First-principles data

* InMnKCl4 in P21/m: r2SCAN+U+rVV10 shifted to the HSE06 gap refractive index at 589 nm for light polarized along b 1.85, refractive index n for 589 nm light polarised nearly normal to the b–c plane 1.88, RI at 589 nm (5° from the c axis) 1.90
* PuNiCs2O6 in C2/m: r2SCAN+U shifted to the HSE06 gap refractive index at 589 nm for light polarized along b 2.03, refractive index n for 589 nm light polarised nearly normal to the b–c plane 2.07, RI at 589 nm (3° from the c axis) 3.03